Calculated properties

According to DFT (r2SCAN), monoclinic CoAuSe₄ (space group #10) has a plasma energy of 0.62 eV, a v_F,rms of 2.31 ×10⁵ m/s, an interconnect figure of merit ρλ of 315 ×10⁻¹⁶ Ω m², a minimum plasma frequency of 0.37 eV, a largest principal plasma frequency of 0.76 eV and a figure of merit ρλ along the optimal transport axis of 226 ×10⁻¹⁶ Ω m². According to r2SCAN+rVV10, monoclinic RbPb₃Br₇ (space group #12) has a density-of-states mass of conduction electrons of 0.93 m0, an effective density of states for electrons at room temperature of 2.2e+19 cm^-3, an energy offset of the second conduction band from the first of 0.68 eV, an effective mass of a hole (m*_h) of 1.2 m0, a m_dh* of 3.4 m0 and a valence band effective density of states N_v at room temperature of 1.6e+20 cm^-3.